Calculations on Si: silicon with 2 Pt and 2 H added, in charge state −2, structure 4dc71c with PBEsol yield an E_rel (start = 0) of -0.53 eV.